Simulation summary

Formula & Space group & System & Functional & Remark & Result \\
\hline
CdCa2S3 & P-3m1 & - & HSE06 & - & theoretical energy gap 3.76 eV \\
B3O4F & Pna21 & - & r2SCAN & - & density 3.06 g/cm^3; E_compound − E_competing phases 22 meV/atom; E_coh per atom 6.45 eV/atom \\
TaLiF6 & Fm-3m & - & HSE06 & - & average volume per atom 15.3 Å³ per atom \\
SmAg2Sn2 & I4/mmm & - & r2SCAN & 4f moments left out & net magnetization 0.00 μ_B/atom \\
Mg3OsH6 & Amm2 & - & HSE06 & - & theoretical energy gap 1.97 eV \\
AlBe2CuSe4 & Pc & - & DD-RSH-CAM with spin-orbit coupling & - & theoretical energy gap 3.71 eV \\
MgNb3O6 & C2/m & - & r2SCAN & - & theoretical energy gap 0.00 eV \\
FeYO4 & I41/amd & - & PBE & - & maximum local magnetic moment 1.92 Bohr magnetons; μ0M 0.00 T; E(lowest non-FM order) − E(FM) -12 meV per magnetic atom \\
Fe2OBr & P4/mmm & transition: Néel & PBE force theorem, mean field & - & mean-field Néel temperature from the magnetic force theorem 766 K \\
AlBe4Sc & F-43m & - & r2SCAN & - & average volume per atom 11.6 Å³ per atom \\
Ba2TeClF2 & Cmmm & - & r2SCAN & - & density 4.38 g/cm^3; E_compound − E_competing phases 71 meV/atom; E_coh per atom 4.72 eV/atom \\
CuKBr2 & Pa-3 & treated as non-magnetic & r2SCAN & - & theoretical Eg (direct) 3.28 eV \\